Calculated properties

When CdAs2 (I4_122) is calculated with QSGW with the vertex, the vertex-corrected QSGW band gap is 0.90 eV and the lowest direct QP bandgap (QSGW incl. vertex correction) is 1.43 eV. Experiment gives it a band gap of 1.0 eV (298 K).
We ran QSGW with the vertex on chalcopyrite AgInS2 (I-42d) and found that its vertex-corrected QSGW band gap is 1.85 eV and its lowest direct QP bandgap (QSGW incl. vertex correction) is 1.85 eV. In experiments on it, the band gap is 1.9 eV (chalcopyrite, 298 K, low-temperature form) and the band gap is 1.87 eV (chalcopyrite, 300 K).